Calculated properties

[LDA on r²SCAN+rVV10 geometries] substrate-free HfO2 film 8 cation layers thick, cut parallel to the (112) plane of the tetragonal P42/nmc crystal, indices based on a 3.6 × 3.6 × 5.2 Å unit cell, F substituted for 3 O per 36 Å² on each face, 2 F per O removed (remark: not checked against measurements): parent bulk phase energy with the monoclinic (P21/c) bulk set to zero = 114.6 meV per cation
[transition-state theory on HSE06-D3(BJ)//r²SCAN+rVV10 with a CCSD(T) cluster correction] amorphous SiO2 with 4.1 OH per nm², etch step (*O)SiF3 + H2S(g) → *OH + SiF3(SH)(g) (H2S breaking the last Si-O back bond; once the site has reacted with 2 HF), at the Si that starts bonded to F at 1.56, F at 1.57, F at 1.57 and O at 1.60 Å, whose 1.60 Å bond breaks, 1.45 nm² cell (remark: r2SCAN+rVV10 missed its lab check on barriers; one patch of a glass that a learned potential made; one site of one small amorphous model; the surface is metastable, as it has a lower form): log10 reaction rate (s⁻¹ per free site, from gas, 1 Torr, 25 °C) = -22.5, log10 reaction rate (s⁻¹ per free site, from gas, 1 Torr, 250 °C) = -12.1, log10 reaction rate (s⁻¹ per free site, from gas, 1 Torr, 600 °C) = -6.4, log₁₀[k(25 °C)/s⁻¹] for reaction from the adsorbed complex = -18.9, log₁₀[k(250 °C)/s⁻¹] for reaction from the adsorbed complex = -6.0, log₁₀[k(600 °C)/s⁻¹] for reaction from the adsorbed complex = 0.9